Calculated properties

IrMn3Mo3Pt [Pm], +4.5% biaxial strain in the (001) plane by vdW-DF-C09 => theoretical band gap 0.00 eV
GaInSe2, atomically thin sheet by HSE06@PBE => theoretical band gap 2.44 eV